Relaxed structures from a DFT study of In on Cd's site at the Te core of the 30° Shockley partial in CdTe (F-43m)

They can include metastable forms and reference structures, such as a clean host or a free molecule. Learned potentials proposed many of the starting structures, and made any amorphous part.

The defect in the dipole's cell (Cd287InTe288, charge -1), relaxed in r2SCAN:
576
Lattice="24.8616 -22.7179 1.0841 23.4425 22.7179 -1.3517 0 0 18.5481" pbc="T T T"
Te 14.408 10.824 -0.659
Cd 33.179 11.872 -0.669
Te 30.52 10.89 -0.553
Te 19.831 7.076 -0.479
Te 27.89 7.088 -0.454
Cd 30.546 8.062 -0.529
Te 22.487 10.855 -0.486
Cd 17.093 11.764 -0.546
Cd 25.163 11.809 -0.489
Te 17.127 14.621 -0.548
Te 25.18 14.648 -0.466
Cd 19.817 15.558 -0.473
Cd 27.854 15.62 -0.511
Cd 27.965 4.256 -0.355
Cd 22.51 8.014 -0.442
Te 19.883 18.408 -0.392
Te 27.909 18.455 -0.431
Cd 22.575 19.373 -0.376
Te 30.876 -0.509 -0.125
Cd 17.595 0.484 -0.083
Cd 25.531 0.47 -0.129
Cd 33.492 0.512 -0.122
Te 20.373 -4.259 0.145
Te 28.42 -4.263 0.07
Cd 23.035 -3.312 0.068
Cd 31.103 -3.349 0.111
Te 36.621 -4.216 0.209
Cd 36.601 -7.097 0.326
Cd 15.002 -3.333 0.289
Te 17.772 -8.04 0.359
Cd 12.417 -7.084 0.612
Cd 39.33 -3.388 0.606
Te 9.738 -8.027 0.726
Te 12.365 -4.271 0.673
Cd 7.14 -3.268 0.833
Te 47.591 -0.499 0.847
Te 39.592 -0.508 0.901
Te 7.297 -0.431 0.906
Cd 44.941 0.468 0.909
Cd 4.639 0.496 1.059
Te 4.883 3.331 1.317
Cd 7.591 4.266 1.327
Cd 39.953 4.377 1.32
Te 7.657 7.112 1.434
Te 39.929 7.182 1.406
Cd 37.234 0.758 1.568
Te 13.132 3.225 1.638
Te 37.252 3.516 1.636
Cd 10.369 7.991 1.562
Cd 34.538 8.134 1.625
Te 34.533 10.948 1.64
Cd 13.071 11.796 1.649
Cd 15.81 4.192 1.832
Te 15.773 7.047 1.752
Te 31.901 7.119 1.786
Cd 18.456 7.989 1.833
Te 18.45 10.839 1.78
Te 26.509 10.869 1.829
Cd 21.133 11.782 1.831
Cd 29.177 11.836 1.77
Te 21.161 14.629 1.846
Te 29.182 14.668 1.801
Cd 31.941 4.295 1.871
Te 23.868 7.081 1.883
Cd 26.537 8.033 1.864
Cd 23.841 15.586 1.855
Te 23.903 18.428 1.935
Cd 26.584 19.406 1.896
Cd 13.45 0.385 2.007
Te 21.285 3.302 1.958
Te 29.312 3.293 1.971
Cd 23.953 4.244 1.98
Te 26.873 -0.49 2.201
Te 34.872 -0.505 2.208
Cd 21.522 0.473 2.184
Cd 29.527 0.466 2.181
Te 18.871 -0.474 2.263
Cd 24.396 -18.444 2.437
Te 24.384 -4.256 2.394
Te 32.494 -4.267 2.443
Cd 19.007 -3.306 2.448
Cd 27.057 -3.325 2.381
Te 21.715 -19.42 2.511
Te 24.47 -15.607 2.526
Cd 27.154 -14.654 2.498
Te 27.175 -11.814 2.524
Cd 29.862 -10.881 2.538
Te 29.85 -8.035 2.497
Cd 24.46 -7.091 2.49
Cd 32.541 -7.126 2.549
Cd 35.188 -3.374 2.494
Cd 19.175 -14.62 2.623
Te 35.248 -11.866 2.624
Cd 21.825 -10.857 2.572
Te 21.785 -8.027 2.552
Te 16.354 -4.257 2.611
Te 19.148 -11.8 2.67
Te 37.949 -8.055 2.661
Cd 16.42 -7.077 2.67
Cd 13.772 -10.847 2.845
Te 13.757 -8.03 2.912
Cd 40.647 -7.154 2.852
Te 40.702 -4.291 2.924
Cd 43.412 -3.367 3.012
Cd 11.106 -3.266 3.04
Cd 8.408 -7.073 3.052
Te 8.434 -4.248 3.138
Te 43.595 -0.517 3.218
Cd 40.979 0.511 3.225
Cd 8.573 0.553 3.244
Te 3.288 -0.47 3.368
Te 11.171 -0.474 3.429
Cd 0.631 0.481 3.433
Te 41.186 3.318 3.622
Te 8.943 3.356 3.656
Cd 38.588 8.119 3.736
Cd 11.696 4.197 3.887
Te 11.704 7.056 3.902
Te 35.901 7.218 3.934
Cd 35.857 4.419 3.967
Te 14.411 10.836 3.981
Cd 33.179 11.874 3.967
Cd 14.4 7.972 4.062
Cd 30.546 8.062 4.108
Te 30.521 10.89 4.083
Cd 17.097 11.771 4.095
Cd 25.161 11.807 4.149
Te 17.129 14.626 4.091
Cd 27.85 15.617 4.126
Te 17.228 3.286 4.175
Te 33.287 3.32 4.197
Te 19.826 7.075 4.162
Te 27.89 7.088 4.184
Cd 22.505 8.012 4.197
Te 22.485 10.853 4.153
Te 25.177 14.646 4.171
Cd 19.819 15.561 4.166
Te 19.884 18.41 4.245
Te 27.899 18.452 4.207
Te 25.31 3.297 4.311
Cd 19.9 4.235 4.261
Cd 27.965 4.255 4.283
Cd 22.575 19.376 4.26
Te 14.926 -0.509 4.415
Te 22.864 -0.48 4.517
Te 30.876 -0.51 4.514
Cd 25.521 0.468 4.507
Cd 33.492 0.511 4.516
Cd 17.539 0.48 4.605
Te 25.714 -19.403 4.748
Cd 28.406 -18.441 4.721
Te 28.421 -4.265 4.71
Cd 23.021 -3.311 4.702
Cd 20.426 -18.436 4.838
Te 28.489 -15.599 4.811
Cd 31.182 -14.663 4.839
Cd 25.835 -10.873 4.845
Te 25.808 -8.034 4.812
Cd 28.489 -7.108 4.812
Te 20.357 -4.25 4.771
Te 36.622 -4.214 4.847
Cd 31.104 -3.351 4.75
Te 20.472 -15.605 4.933
Cd 23.152 -14.649 4.852
Te 23.155 -11.814 4.887
Te 31.213 -11.815 4.859
Cd 33.911 -10.903 4.937
Te 33.916 -8.041 4.878
Cd 20.432 -7.078 4.868
Cd 17.801 -10.854 4.991
Te 17.767 -8.033 4.979
Cd 36.603 -7.094 4.965
Cd 15.031 -3.281 4.961
Te 15.122 -11.783 5.149
Cd 12.417 -7.09 5.25
Cd 39.332 -3.386 5.244
Te 12.398 -4.277 5.339
Te 9.737 -8.025 5.362
Cd 7.132 -3.277 5.47
Te 39.593 -0.507 5.538
Te 47.595 -0.497 5.478
Cd 44.944 0.468 5.544
Te 7.242 -0.439 5.568
Cd 4.596 0.504 5.708
Cd 12.66 0.352 5.886
Te 4.87 3.335 5.957
Cd 7.58 4.271 5.976
Cd 39.954 4.377 5.956
Te 39.929 7.182 6.04
Te 7.653 7.117 6.08
Cd 37.235 0.758 6.204
Te 13.038 3.209 6.201
Cd 10.362 8.003 6.219
Te 37.253 3.516 6.272
Cd 34.536 8.13 6.262
Te 34.53 10.943 6.276
Cd 13.071 11.799 6.29
Te 15.746 6.988 6.385
Te 31.899 7.116 6.423
Te 18.439 10.817 6.417
Cd 29.172 11.829 6.407
Te 29.175 14.66 6.438
Cd 15.754 4.107 6.456
Cd 31.939 4.292 6.508
Te 23.864 7.077 6.52
Cd 18.421 7.96 6.47
Cd 26.533 8.028 6.501
Te 26.504 10.863 6.466
Cd 21.12 11.768 6.469
Te 21.154 14.617 6.484
Cd 23.834 15.579 6.493
Cd 26.575 19.401 6.535
Te 21.276 3.296 6.592
Te 29.311 3.29 6.609
Cd 23.942 4.24 6.618
Te 23.895 18.422 6.573
Te 26.866 -0.492 6.837
Te 34.873 -0.506 6.845
Cd 21.506 0.466 6.823
Cd 29.52 0.462 6.817
Te 18.86 -0.473 6.925
Te 24.375 -4.255 7.027
Cd 27.049 -3.326 7.016
Te 21.716 -19.42 7.147
Cd 24.398 -18.444 7.073
Cd 27.159 -14.657 7.135
Te 29.852 -8.039 7.135
Cd 24.454 -7.09 7.126
Te 32.495 -4.271 7.082
Cd 35.189 -3.375 7.132
Cd 18.991 -3.302 7.08
Te 24.473 -15.608 7.163
Te 27.178 -11.816 7.162
Cd 21.821 -10.853 7.207
Cd 29.866 -10.887 7.179
Te 21.778 -8.024 7.186
Cd 32.543 -7.131 7.192
Cd 19.173 -14.614 7.258
Te 35.245 -11.855 7.27
Te 19.143 -11.793 7.304
Te 37.949 -8.052 7.3
Cd 16.424 -7.085 7.3
Te 16.357 -4.278 7.264
Cd 13.77 -10.855 7.479
Te 13.758 -8.041 7.546
Cd 40.646 -7.153 7.491
Te 40.702 -4.29 7.562
Cd 43.412 -3.367 7.649
Cd 8.401 -7.083 7.689
Cd 11.103 -3.291 7.689
Te 8.425 -4.262 7.773
Te 43.597 -0.516 7.853
Cd 8.545 0.502 7.907
Cd 40.98 0.511 7.862
Te 3.269 -0.474 8.018
Te 11.144 -0.496 8.066
Cd 0.617 0.481 8.076
Te 8.915 3.32 8.296
Te 41.185 3.318 8.259
Cd 38.588 8.113 8.372
Cd 11.666 4.154 8.499
Te 11.697 7.023 8.541
Cd 35.857 4.416 8.604
Te 35.901 7.215 8.57
Te 14.407 10.818 8.617
Cd 33.174 11.862 8.604
Cd 14.391 7.951 8.688
Cd 30.541 8.055 8.745
Te 30.515 10.882 8.72
Cd 17.091 11.76 8.729
Te 17.125 14.617 8.727
Te 17.2 3.237 8.799
Te 33.287 3.317 8.833
Te 19.811 7.054 8.794
Te 27.885 7.082 8.821
Cd 22.489 7.999 8.831
Te 22.476 10.841 8.789
Cd 25.151 11.797 8.785
Te 25.168 14.636 8.808
Cd 19.814 15.555 8.802
Cd 27.842 15.605 8.764
Te 27.885 18.439 8.844
Te 14.869 -0.584 8.944
Te 25.304 3.292 8.946
Cd 19.862 4.21 8.885
Cd 27.96 4.25 8.92
Te 19.88 18.405 8.882
Cd 22.57 19.372 8.898
Te 30.876 -0.512 9.147
Cd 25.512 0.463 9.144
Te 22.855 -0.483 9.157
Cd 33.492 0.509 9.152
Te 28.419 -4.267 9.343
Cd 23.015 -3.313 9.34
Cd 17.424 0.406 9.262
Te 25.709 -19.403 9.388
Cd 28.401 -18.44 9.366
Te 25.805 -8.036 9.445
Cd 28.487 -7.11 9.446
Te 20.352 -4.251 9.405
Cd 31.102 -3.353 9.385
Cd 20.426 -18.435 9.474
Te 28.489 -15.599 9.453
Cd 31.186 -14.668 9.49
Cd 23.151 -14.65 9.486
Te 23.152 -11.815 9.52
Te 31.214 -11.82 9.504
Cd 25.833 -10.875 9.479
Te 33.916 -8.051 9.523
Cd 20.427 -7.078 9.505
Te 36.621 -4.217 9.486
Te 20.47 -15.605 9.567
Cd 17.799 -10.853 9.63
Cd 33.914 -10.915 9.594
Te 17.762 -8.033 9.622
Cd 36.601 -7.097 9.606
Cd 15.038 -3.259 9.629
Te 15.122 -11.79 9.783
Cd 12.408 -7.109 9.88
Cd 39.331 -3.388 9.882
Te 9.728 -8.039 9.997
Te 12.406 -4.305 9.975
Cd 7.12 -3.301 10.108
Te 47.587 -0.5 10.121
Te 7.213 -0.467 10.223
Te 39.594 -0.508 10.175
Cd 44.938 0.468 10.184
Cd 4.58 0.505 10.357
Cd 12.721 0.299 10.5
Te 4.868 3.332 10.599
Cd 7.587 4.25 10.625
Cd 39.953 4.376 10.594
Te 7.66 7.097 10.726
Te 39.927 7.181 10.679
Cd 37.235 0.756 10.841
Te 13.054 3.181 10.808
Te 37.252 3.514 10.91
Cd 10.383 7.947 10.884
Cd 34.535 8.125 10.899
Te 34.529 10.937 10.913
Cd 13.066 11.783 10.925
Te 15.746 6.985 11.018
Cd 29.168 11.826 11.043
Cd 15.754 4.111 11.067
Cd 31.939 4.29 11.145
Te 31.898 7.113 11.06
Cd 18.423 7.955 11.103
Cd 26.527 8.023 11.137
Te 18.437 10.811 11.053
Te 26.5 10.859 11.102
Cd 21.117 11.765 11.105
Te 21.151 14.613 11.121
Te 29.176 14.656 11.074
Cd 23.83 15.575 11.13
Te 21.264 3.292 11.218
Te 29.311 3.289 11.244
Te 23.857 7.071 11.154
Te 23.89 18.418 11.211
Cd 26.57 19.395 11.173
Cd 23.933 4.234 11.251
Te 26.872 -0.495 11.467
Te 34.872 -0.507 11.482
Cd 21.493 0.466 11.46
Cd 29.525 0.462 11.451
Te 18.846 -0.489 11.56
Cd 24.395 -18.444 11.713
Te 24.378 -4.259 11.661
Te 32.493 -4.271 11.718
Cd 19.005 -3.315 11.726
Cd 27.051 -3.329 11.651
Te 21.713 -19.42 11.785
Te 24.469 -15.608 11.8
Cd 27.154 -14.657 11.773
Te 27.174 -11.816 11.799
Cd 21.821 -10.858 11.842
Cd 29.861 -10.885 11.816
Te 21.779 -8.028 11.819
Te 29.849 -8.038 11.772
Cd 24.454 -7.094 11.76
Cd 32.54 -7.13 11.829
Cd 35.187 -3.375 11.769
Cd 19.172 -14.618 11.894
Te 35.25 -11.9 11.917
Te 19.143 -11.798 11.94
Te 37.946 -8.066 11.937
Cd 16.416 -7.1 11.949
Te 16.364 -4.285 11.919
Cd 13.772 -10.87 12.115
Cd 40.643 -7.161 12.127
Te 13.754 -8.058 12.178
Te 40.7 -4.296 12.199
Cd 8.403 -7.085 12.325
Cd 43.41 -3.37 12.287
Cd 11.083 -3.224 12.26
Te 8.429 -4.266 12.409
Te 43.595 -0.519 12.494
Cd 8.661 0.419 12.494
Cd 40.979 0.51 12.501
Te 3.259 -0.48 12.665
Te 11.261 -0.485 12.736
Cd 0.609 0.481 12.718
Te 8.916 3.266 12.941
Te 41.184 3.317 12.897
Cd 38.587 8.114 13.012
Cd 11.665 4.029 13.108
Cd 35.857 4.416 13.241
Te 11.717 6.926 13.205
Te 35.9 7.214 13.209
Cd 33.173 11.858 13.24
Cd 14.385 7.936 13.319
Te 14.403 10.803 13.254
Te 17.199 3.233 13.43
Te 19.811 7.049 13.43
Cd 30.542 8.054 13.381
Te 22.476 10.84 13.425
Te 30.514 10.881 13.357
Cd 17.086 11.753 13.364
Cd 25.152 11.797 13.422
Te 17.123 14.611 13.364
Te 25.17 14.636 13.444
Cd 19.812 15.552 13.439
Cd 27.844 15.605 13.398
Te 33.287 3.318 13.471
Cd 19.868 4.203 13.518
Te 27.885 7.083 13.456
Cd 22.489 7.997 13.467
Te 19.88 18.403 13.52
Te 27.889 18.44 13.48
Cd 22.571 19.37 13.537
Te 25.305 3.293 13.578
Cd 27.961 4.251 13.555
Te 14.849 -0.577 13.741
Te 22.873 -0.486 13.777
Te 30.875 -0.51 13.785
Cd 25.527 0.465 13.774
Cd 33.492 0.51 13.789
Cd 17.47 0.41 13.894
Te 25.709 -19.404 14.026
Cd 28.401 -18.443 14.005
Te 20.366 -4.263 14.046
Te 28.418 -4.265 13.98
Cd 31.101 -3.35 14.021
Cd 23.027 -3.317 13.976
Cd 20.424 -18.436 14.112
Te 28.485 -15.601 14.09
Cd 31.18 -14.668 14.119
Cd 23.148 -14.65 14.124
Te 31.211 -11.82 14.137
Cd 25.831 -10.874 14.116
Te 25.804 -8.035 14.082
Cd 20.435 -7.091 14.143
Cd 28.485 -7.107 14.083
Te 36.62 -4.219 14.121
Te 20.468 -15.606 14.205
Te 23.15 -11.815 14.158
Cd 33.913 -10.918 14.22
Te 33.915 -8.055 14.156
Cd 36.599 -7.1 14.239
Cd 17.801 -10.865 14.268
Te 17.768 -8.044 14.261
Cd 15.038 -3.333 14.269
Te 15.12 -11.789 14.428
Cd 12.411 -7.129 14.512
Cd 39.33 -3.389 14.518
Te 9.727 -8.043 14.635
Te 12.392 -4.322 14.55
Cd 7.122 -3.296 14.738
Te 7.239 -0.461 14.823
Te 39.592 -0.509 14.812
Te 47.587 -0.501 14.765
Cd 44.938 0.466 14.823
Cd 4.602 0.503 14.982
Te 4.88 3.332 15.235
Cd 7.596 4.261 15.247
Cd 39.952 4.376 15.232
Te 39.927 7.181 15.318
Te 7.657 7.103 15.355
Cd 37.234 0.757 15.479
Te 13.137 3.157 15.542
Te 37.252 3.515 15.548
Cd 10.381 7.951 15.494
Cd 34.536 8.129 15.536
Te 34.529 10.942 15.551
Cd 13.066 11.786 15.557
Cd 15.847 4.155 15.733
Te 15.758 7.01 15.66
Te 31.899 7.116 15.697
Cd 18.441 7.969 15.74
Te 18.442 10.822 15.689
Te 26.504 10.863 15.739
Cd 21.124 11.772 15.742
Cd 29.172 11.827 15.681
Te 29.175 14.658 15.711
Cd 31.94 4.292 15.782
Te 23.864 7.078 15.79
Cd 26.534 8.028 15.773
Te 21.156 14.619 15.757
Cd 23.837 15.58 15.767
Te 23.899 18.422 15.848
Cd 26.58 19.399 15.81
In 13.4 0.307 15.946
Te 21.277 3.3 15.855
Te 29.311 3.291 15.881
Cd 23.946 4.242 15.885
Te 26.871 -0.491 16.107
Te 34.872 -0.506 16.119
Cd 21.555 0.479 16.088
Cd 29.525 0.465 16.09
Te 18.913 -0.496 16.164
Te 24.383 -4.258 16.301
Cd 27.055 -3.325 16.29
Te 21.713 -19.421 16.422
Cd 24.394 -18.444 16.35
Te 24.467 -15.608 16.437
Cd 27.151 -14.656 16.409
Te 27.172 -11.815 16.435
Cd 29.859 -10.882 16.449
Te 29.848 -8.036 16.407
Cd 24.457 -7.093 16.4
Te 32.493 -4.269 16.354
Cd 35.187 -3.375 16.405
Cd 19.031 -3.324 16.369
Cd 19.173 -14.618 16.534
Te 35.251 -11.899 16.543
Cd 21.822 -10.859 16.482
Te 21.783 -8.03 16.461
Cd 32.539 -7.127 16.46
Te 19.144 -11.798 16.581
Te 37.946 -8.064 16.572
Cd 16.423 -7.124 16.588
Te 16.388 -4.303 16.552
Cd 13.77 -10.859 16.758
Te 13.751 -8.043 16.826
Cd 40.643 -7.159 16.762
Te 40.7 -4.295 16.835
Cd 43.41 -3.37 16.923
Cd 11.094 -3.321 16.85
Cd 8.401 -7.09 16.963
Te 8.42 -4.267 17.045
Te 43.593 -0.519 17.131
Cd 8.626 0.512 17.077
Cd 40.977 0.51 17.137
Te 3.279 -0.476 17.295
Te 11.196 -0.564 17.405
Cd 0.626 0.48 17.353
Te 41.184 3.317 17.534
Te 8.959 3.314 17.565
Cd 38.588 8.118 17.649
Cd 11.713 4.091 17.839
Te 11.721 6.973 17.824
Te 35.901 7.217 17.846
Cd 35.857 4.418 17.879
Cd 14.396 7.96 17.967
Te 17.243 3.289 18.098
Te 33.287 3.32 18.108
Te 25.309 3.298 18.217
Cd 19.92 4.237 18.168
Te 14.952 -0.503 18.344
Te 22.875 -0.48 18.429
Cd 28.404 -18.442 18.637
Te 25.712 -19.404 18.661
Cd 20.425 -18.437 18.749
Te 28.484 -15.6 18.724
Te 25.807 -8.034 18.721
Cd 28.488 -7.106 18.72
Te 20.47 -15.607 18.843
Cd 31.176 -14.661 18.75
Cd 23.149 -14.65 18.762
Te 23.153 -11.815 18.797
Te 31.21 -11.814 18.77
Cd 25.833 -10.873 18.755
Cd 33.911 -10.908 18.843
Te 33.915 -8.046 18.787
Cd 20.438 -7.089 18.783
Cd 17.803 -10.862 18.91
Te 15.122 -11.785 19.065
